First-principles data

Crystal  Space group  System  Theory  Result  observed
LuSe5  Cmcm  at 1.5 GPa  r2SCAN+D3(BJ)  cell parameter a 3.841 Å; b-axis length 14.40 Å; length of lattice vector c 11.02 Å; calculated density 6.209 g/cm3; mean nearest-neighbor separation 2.599 Å; shortest bond length from Se to its first coordination sphere 2.414 Å  -
Hf2SSe7Ta2  P3m1  -  r2SCAN+D3(BJ)  cell parameter a 3.604 Å; length of lattice vector c 24.70 Å; calculated density 7.792 g/cm3; mean nearest-neighbor separation 2.606 Å  -
Ga2Gd  P6/mmm  -  PBEsol  cell parameter a 4.188 Å; length of lattice vector c 4.072 Å; calculated density 7.967 g/cm3; mean nearest-neighbor separation 2.665 Å; shortest bond length from Ga to its first coordination sphere 2.418 Å; maximum distance from Ga to its first-shell neighbors 2.418 Å  a = 4.223, c = 4.137 Å (AlB2 type)
HfLaP2  R-3m  -  PBEsol  cell parameter a 3.876 Å; length of lattice vector c 19.61 Å; calculated density 7.409 g/cm3; mean nearest-neighbor separation 2.711 Å  -